Calculated properties

## GaNbO4 in C2/m, (010) facet, terminated by GaNbO4 over GaNbO4, from the bulk band edges
HSE results
EA: 3.1 eV